Computed values

Crystal  System  Method  Remark  Result
Hf0.5Zr0.5O2 in the antipolar orthorhombic phase, space group Pbca (No. 61)  clamped to the polar phase's (111) plane at +3% biaxial strain, in its own lowest orientation, one quasi-random Hf16Zr16O64 cell  r²SCAN+rVV10  -  effective coordination number of Hf 6.8; mean bond length of Hf 2.156 Å; effective coordination number of Zr 6.8; mean bond length of Zr 2.168 Å; effective coordination number of O 3.4; mean bond length of O 2.161 Å
monoclinic (P21/c) HfO2  clamped to the polar phase's (101) plane at -3% biaxial strain, in its own lowest orientation  r²SCAN+rVV10  the monoclinic phase is strongly distorted  effective coordination number of Hf 6.3; mean bond length of Hf 2.104 Å; effective coordination number of O 3.2; mean bond length of O 2.109 Å